tetragonal VNi2Zn [P4/mmm], on the lattice of VRu2Zn by PBEsol+SOC -> total magnetic moment per atom 0.40 Bohr magnetons per atom
BeSnPAs [I212121] by TPSS -> conduction-band effective mass 0.32 m_e
cubic perovskite CsMgCl3 [Pm-3m] by PET-MAD-S 1.6 (machine-learned potential) (remark: without LO-TO splitting) -> top zone-centre optical mode 234 cm⁻¹
orthorhombic W2V3 [Fmmm] by HSE06 -> wavenumber of the lowest-lying optical phonon at the Brillouin zone centre (negative if imaginary) 85.62 cm⁻¹